Mg+Zr co-substituted rocksalt Al₀.₇₅Sc₀.₂₅N (cation-site fractions: 4.17% Mg, 4.17% Zr), zero pressure, one Al₃₂Sc₁₂Zr₂Mg₂N₄₈ SQS by r2SCAN (remark: not checked against measurements) → lattice constant a 4.217 Å
a-In-Zn-O (cation ratio In:Zn = 2:1), O atom (bonded to 2 In and 2 Zn; 3.06 Å from the defect) at interstitial H (charge -1; as H on metal; nearest metals Zn at 1.6 Å, Zn at 2.2 Å, Zn at 2.7 Å, In at 2.8 Å and Zn at 3.0 Å) by r2SCAN (remark: not checked against measurements; a learned potential made the glass; usually not the lowest form at this charge; includes a lasting rearrangement of the glass; without the cell's charged background, about 0.2 eV higher per unit of positive charge; with the core hole its sign may differ) → initial-state O 1s binding-energy shift (relative to its element's mean in the defect-free film) 0.33 eV, initial-state O 1s binding-energy shift (relative to the same atom without the defect) 0.07 eV